First-principles data

- CaIr₆Si₄ (space group P-6m2): r2SCAN interband ε2 (3 eV) 14, interband ε2 (5 eV) 8.8
- NiSi₃P₄ (space group I-42m): r2SCAN gap slope with pressure -3.1 meV/GPa, calculated gap slope with log volume 0.36 eV, calculated least direct gap slope with log volume -0.65 eV, hydrostatic bulk modulus 116 GPa
- CeMn₄Al₈ (space group I4/mmm): r2SCAN field gradient Vzz (Mn) -3.24 ×10²¹ V/m², field gradient's asymmetry (Mn) 0.74, quadrupole coupling size (Mn) 25.8 MHz, highest NQR line (Mn) 7.13 MHz
- CuAlCOCl₄ (space group P-1): r2SCAN+rVV10 elastic constant (C45) 0.2 GPa, elastic constant (C46) 0.7 GPa, elastic constant (C56) -2.0 GPa
- ZrCuAgAl (space group F-43m): r2SCAN mean Bader basin volume (Zr) 14.2 Å³, mean Bader basin volume (Cu) 17.6 Å³, mean Bader basin volume (Ag) 21.6 Å³, mean Bader basin volume (Al) 12.7 Å³
- RbCuTeBr₆ (space group C2): HSE06 calculated band gap 2.33 eV
- La4Mn6O19 (space group I23): r2SCAN+U states at the Fermi level per eV per atom of its element (La 5d) 0.044, states at the Fermi level per eV per atom of its element (La 4f) 0.028, states at the Fermi level per eV per atom of its element (Mn 3d) 0.31, states at the Fermi level per eV per atom of its element (O 2p) 0.69
- CdInSiF₆ (space group C2): r2SCAN nearest neighbours (Si–F) 1.67 Å, nearest neighbours (In–F) 2.42 Å, nearest neighbours (Cd–F) 2.47 Å
- Ni₂AuIn₂ (space group P4/mbm): r2SCAN (remark: metallic, and in good metals electrons carry most of the heat) bulk over shear modulus 3.90, longitudinal sound speed 3.82 km/s, transverse sound speed 1.67 km/s, mean sound speed 1.89 km/s, Debye temperature 223 K, minimum lattice thermal conductivity 0.63 W/(m K)
- Rb₃CaPb₂F₉ (space group P-3m1): r2SCAN energy above hull 48 meV/atom, cohesive energy 4.19 eV/atom, density 4.77 g/cm³, formation energy with spin-orbit coupling -2.948 eV/atom
- ordered Sr₀.₇₅Ca₀.₂₅Al₂ (space group R3m): r2SCAN interband ε2 (0.5 eV) 79, interband ε2 (0.75 eV) 39, interband ε2 (1 eV) 28, interband ε2 (1.25 eV) 17, interband ε2 (1.5 eV) 25, interband ε2 (2 eV) 15
- Nb₄ZnGaC₂ (space group P-6m2): r2SCAN mean Bader basin volume (Nb) 13.9 Å³, mean Bader basin volume (Zn) 18.8 Å³, mean Bader basin volume (Ga) 19.5 Å³, mean Bader basin volume (C) 11.1 Å³